the surface reaction MoOCl3_ads → MoOCl2_ads + Cl_ads on Mo(110) with 10.7 × 10¹⁴ cm⁻² of preadsorbed O (slab area 1.12 × 10⁻¹⁴ cm² per cell) was studied in harmonic transition-state theory on RPBE//rev-vdW-DF2 (remark: the layer has a lower arrangement that the search missed; the layer rearranges into a higher form than its reference, and a lower one may exist; may be too fast, as any rise to the separated fragments isn't counted), where its decadic logarithm of the reactive sticking coefficient at 300 °C in the absence of blocking by the layer equals -2.2.
Within HSE06 ΔSCF on r²SCAN+rVV10 geometries, a surface O atom (bonded to Zr, and to Si of the adsorbate; 0.7 Å above the adsorbate-free surface's top heavy atom) beside the adsorbed product of the step SiCl3* → SiCl2* + Cl* (earlier: Si2Cl6 dissociates at its bond to SiCl3; SiCl3 = trichlorosilyl) on bare (-111) surface of monoclinic ZrO2 (adsorbed at a surface density of 0.75 × 10¹⁴ per cm²) (remark: its lab check passed, but had no case like this; the product may have lower forms) is found to have an O 1s BE (vs. E_vac of the adsorbate-free surface, one-point calibration to experiment) of 535.32 eV and a XPS chemical shift of O 1s from the substrate component of 0.14 eV.
Within r2SCAN meta-GGA, Pd on N's site in Nb4N3 in I4/mmm (the lowest of the inequivalent sites, rich limits set by the pure elements or spontaneous vacancies, ignoring other compounds) (remark: not checked against measurements) is found to have a defect formation energy of dissolved Pd, Nb-rich chemical potentials, bulk Pd reference of 4.32 eV and a defect formation energy of dissolved Pd, N-rich chemical potentials, bulk Pd reference of 6.49 eV.
180° domain wall on (010) in ferroelectric orthorhombic Pca2_1 HfO2 with Y substituted for Hf at the wall (same tetragonal pattern either side, aligned polar layers, biaxial strain of -2% across the polar axis, charge state -1, defect position (0, 0, 0) relative to the non-polar parent cell, one defect per 52 Å² of wall, wall stepping with oxygen held in its cation tetrahedron) was studied in r²SCAN on r²SCAN+rVV10 geometries (remark: not checked against measurements), where its activation energy for motion of an equal area of pristine domain wall equals 0.190 eV.
An O atom (bonded to 3 In and 1 Ga at 1.84 to 2.34 Å) in amorphous In-Ga-Zn oxide (In:Ga:Zn = 1:2:1) (defect-free, quenched sample 6) was studied in r2SCAN meta-GGA (remark: such values missed their lab check; a learned potential made the glass), where its electric quadrupole coupling constant C_Q of the O-17 nucleus equals 3.05 MHz and its asymmetry parameter η of the electric field gradient tensor equals 0.88.
The fluorine-aluminum pair (F_{N}–Al_{Ga}) in wurtzite gallium mononitride (charge +1, spin 1/2, about Cs symmetry, nucleus: Ga with 3 N at 1.94 Å, with the most spin) was studied in HSE06 hybrid DFT (remark: this charge is never the stable one; the isotropic part lacks core polarization), where its ⁶⁹Ga isotropic hyperfine coupling equals 1499 MHz and its anisotropic part (A∥ − a_iso)/2 of the ⁶⁹Ga hyperfine interaction equals 79.5 MHz.
Within r²SCAN+rVV10, a slab model of the monoclinic ZrO2 (-111) surface (P21/c, free-standing, 6 cation layers) (bare slab, 2 Ga_Zr + 1 V_O per 44 Å² cell, Ga in the 2nd cation layer) (remark: not checked against measurements) is found to have an average change in bond vectors upon doping, cation layer 1 counted from the surface near the dopants of 0.87 Å, an average change in bond vectors upon doping, cation layer 2 counted from the surface near the dopants of 0.53 Å, an average change in bond vectors upon doping, cation layer 3 counted from the surface near the dopants of 0.22 Å, an average change in bond vectors upon doping, cation layer 4 counted from the surface near the dopants of 0.13 Å, an average change in bond vectors upon doping, cation layer 5 counted from the surface near the dopants of 0.08 Å and an average change in bond vectors upon doping, cation layer 6 counted from the surface near the dopants of 0.06 Å.
Within r²SCAN+rVV10, the reaction La-O + HCl → La-Cl + H-O of one molecule with one La-O bond in non-crystalline La2O3 (for one 2.41 Å La–O linkage taken as typical, its attacked La having 6 bonds to O and its outgoing O bridging 4 La at 95°, 98° and 110° to the linkage) (remark: a learned potential made the glass) is found to have a calculated gamma-point energy gap of the simulation cell before exposure to the molecule of 3.77 eV.